DFT results

| Compound | Space group | Theory | Magnetic moment [μB/atom] |
|---|---|---|---|
| Pd4Al | I4/m | DFT-r2SCAN | 0.00 |
| tetraphosphorus trisulfide (P4S3) | Pnma, orthorhombic | HSE06+D3 | 0.00 |